formula, functional, relative energy (quartz form = 0) [kJ/mol per T]
CAN-type SiO2 at 480 K and 6 bar, PBE-D3(BJ), 10.4